DFT results

ordered Hf0.5Zr2.5N4 (space group I-4) / PET-OMat-S (machine-learned potential) / mean atomic volume 15.9 Å3/atom
ordered Mg0.5Cd0.5Te (space group R3m), (11-20) facet, 7.0 Å thick layer / HSE06@PBE / calculated minimum direct band gap 2.522 eV
BaSi6N8O (space group Cm) / DFT-r2SCAN / lattice parameter a 10.86 Å / unit cell dimension b 8.118 Å / lattice parameter c 4.839 Å
InGa2Sb2Bi (space group P3m1), (11-20) facet, 8.9 Å thick layer / DFT-PBEsol / mean distance to the closest neighbouring atom 2.689 Å / geometric slab thickness excluding atomic radii 7.630 Å / minimum interatomic distance 2.637 Å
ordered CdS0.6Se0.4 (space group I-4m2), (100) facet, 4.2 Å thick layer / DFT-r2SCAN / calculated E_gap 2.28 eV
ordered Zr0.5Ti0.5N (space group P4/mmm) / vdW-DF / DOS within ~0.2 eV of E_F 0.398 states/eV per atom / ⟨v_F⟩ 7.515 10⁵ m/s
Li2BaSrF6 (space group P4/mmm), Cd_Li, with 12.5% cadmium / DFT-PBEsol / lattice parameter a 3.955 Å / lattice parameter c 8.078 Å / mean dopant-site bond length (CN = 6) 2.255 Å / ΔV/V (per-atom volumes) 6.978 %
In3Al2As4Sb (space group Cm) / DFT-PBEsol / formation enthalpy -0.23 eV atom⁻¹
SrCaPBr (space group P4/mmm), neutral Br_i, 32-atom cell, μ_i = μ_i(pure element) / DFT-PBEsol / E_form -0.76 eV
ThGaSi (space group I-4m2) / MACE-MPA-0 (machine-learned potential) / mean atomic volume 21.3 Å3/atom
ordered W0.5Mo0.5Si2 (space group Cmmm), (010) facet, 3.9 Å thick layer / DFT-PBEsol / DOS within ~0.2 eV of E_F 1.180 states/eV per atom
RhCo2 (space group P-6m2) / DFT-PBE / DOS within ~0.4 eV of E_F 1.115 states/eV per atom / spin polarization ratio near the Fermi energy -30.06 % / maximum atom-resolved spin moment 1.971 μ_B
PbCdPF (space group P4/nmm) / HSEsol / calculated maximum gap around the Fermi energy 1.192 eV / calculated HOMO-LUMO gap 1.192 eV
HfSnO4 (space group Pmn21) / MACE-MPA-0+D3(BJ) (machine-learned potential) / mean atomic volume 12.5 Å3/atom
ordered W0.5Mo0.5N (space group Pmm2), neutral V_N (next to 4 Mo and 2 W), supercell size: 32 atoms / DFT-PBEsol / DOS within ~0.4 eV of E_F 0.469 states/eV per atom
Ge2SSe (space group P21/m), sheet, 3 layers / DFT (LDA) / E_vac − E_CBM 3.88 eV
YSc2InN4 (space group I-4m2) / DFT-PBEsol / directional harmonic mean hole mass ⟨1/m_h*⟩⁻¹ 0.390 mₑ / G_VRH 125.8 GPa / E_Hill 308.7 GPa / C11 338.8 GPa / C12 109.3 GPa
HfTiO4 (space group Pc), (010) surface, 9.9 Å film / DFT-r2SCAN / E_vac − E_CBM 4.13 eV
rock-salt MgS, neutral V_S, magnesium-rich, 32 atoms/cell / PET-OMAD-S (machine-learned potential) / E_form 1.34 eV
Sc2GaN3 (space group Cmc21), (100) facet, 16.1 Å thick layer / DFT-r2SCAN / mean distance to the closest neighbouring atom 2.003 Å / geometric slab thickness excluding atomic radii 14.15 Å / minimum interatomic distance 1.932 Å
TiTaGe2 (space group Amm2), (010) facet, 4.5 Å thick layer / DFT-PBE / DOS within ~0.2 eV of E_F 0.985 states/eV per atom
RbLi2Au3 (space group P-3m1) / DFT-PBE / mean atomic volume 23.8 Å3/atom
BiSb3Se3Te3 (space group Cm), neutral V_Sb (site 3 of 3), 30-atom cell, μ_i = μ_i(pure element) / PET-OMat-S+D3(BJ) (machine-learned potential) / E_form 1.62 eV
Ta5W3 (space group Im-3m) / DFT-r2SCAN / DOS within ~0.4 eV of E_F 0.893 states/eV per atom